crystal	space group	functional	result
tetragonal Ca2Cu4AuGe3	P-4m2	r2SCAN meta-GGA	occupation n_3d per Cu atom 9.7; mean energy of the filled copper 3d states measured from the Fermi level -3.27 eV; occupation n_5d per Au atom 9.7; mean energy of the filled gold 5d states measured from the Fermi level -5.03 eV; occupation n_4s per Ge atom 1.6; mean energy of the filled germanium 4s states measured from the Fermi level -8.71 eV
LiAgSn2Br6	R3	r²SCAN+rVV10 shifted to the HSE06 gap	static index of refraction (electronic only) 2.19; high-frequency relative permittivity 4.78; refractive index at a wavelength of 589 nm 2.31; Δn(λ → ∞) 0.036; optical birefringence at 589 nm 0.049; constringence 12
rhombohedral K4Pm3AcO8	R-3m	r2SCAN meta-GGA	E_form -2.84 eV per atom
Rb4RhSbBr12	P4/mmm	r²SCAN+rVV10	occupation n_4p per Rb atom 6.0; mean energy of the filled rubidium 4p states measured from the Fermi level -9.95 eV; occupation n_4d per Rh atom 7.8; mean energy of the filled rhodium 4d states measured from the Fermi level -1.94 eV; occupation n_5s per Sb atom 1.5; mean energy of the filled antimony 5s states measured from the Fermi level -10.76 eV